First-principles data

[r²SCAN+rVV10//rev-vdW-DF2] dissociation of adsorbed O2 into 2 O adatoms on Ru(0001) with CH3 preadsorbed at 5.9 nm⁻², 1.02 nm² surface supercell (remark: not checked against measurements; an adsorbed state may be short-lived): ΔE of reaction with adsorbates at infinite separation = -3.50 eV